Within rVV10, a neutral vacant tin site (Va_Sn) (3-fold site) in Sn2O3 (tin sesquioxide) in C2/m, #12 (calculated in a cell of 30 atoms) is found to have an avg. 1NN radial relaxation around the defect (+ outward, − inward) of 0.082 Å and a greatest distance moved by any host atom of 0.242 Å.
A neutral selenium-on-tellurium antisite (Se_Te) in ordered InTe0.5Se0.5 in R-3m, #166 (calculated in a cell of 28 atoms) was studied in DFT (r2SCAN), where its avg. 1NN radial relaxation around the defect (+ outward, − inward) equals -0.102 Å and its greatest distance moved by any host atom equals 0.103 Å.
Within DFT (PBEsol), a neutral vacant cobalt site (Va_Co) (12-fold site) in Mg2LaCo9 in C2/m, #12 (calculated in a cell of 36 atoms) is found to have an avg. 1NN radial relaxation around the defect (+ outward, − inward) of 0.019 Å and a greatest distance moved by any host atom of 0.361 Å.
Within DFT (r2SCAN), a neutral Co-on-Ni antisite (site 2 of 3) in CoPt3Ni2 in C2/m (36-atom cell) is found to have an avg. 1NN radial relaxation around the defect (+ outward, − inward) of -0.002 Å and a greatest distance moved by any host atom of 0.021 Å.
Within DFT (r2SCAN), a neutral platinum-on-niobium antisite (Pt_Nb) in Nb2PtPd9 in P4/mmm, #123 (calculated in a cell of 24 atoms) is found to have an avg. 1NN radial relaxation around the defect (+ outward, − inward) of 0.019 Å and a greatest distance moved by any host atom of 0.129 Å.
Within DFT (r2SCAN), a neutral vacant gallium site (Va_Ga) in VRh2Ga in P4/mmm, #123 (calculated in a cell of 32 atoms) is found to have an avg. 1NN radial relaxation around the defect (+ outward, − inward) of -0.023 Å and a greatest distance moved by any host atom of 0.124 Å.
Within DFT (r2SCAN), a neutral vacant silicon site (Va_Si) (next to 4 Si) in ordered Si0.5Ge0.375Sn0.125 in Amm2, #38 (calculated in a cell of 32 atoms) is found to have an avg. 1NN radial relaxation around the defect (+ outward, − inward) of -0.625 Å and a greatest distance moved by any host atom of 2.453 Å.
Within DFT (r2SCAN), a neutral zirconium-on-arsenic antisite (Zr_As) in ZrIrAs in Imm2, #44 (calculated in a cell of 24 atoms) is found to have an avg. 1NN radial relaxation around the defect (+ outward, − inward) of -0.016 Å and a greatest distance moved by any host atom of 0.382 Å.